{"compound": "NbGa2", "space_group": "Cmmm", "method": "DFT-r2SCAN", "volumetric mass density [g/cc]": 7.98, "cohesive energy [eV/atom]": 4.36, "DOS at EF [per eV per atom]": 0.339}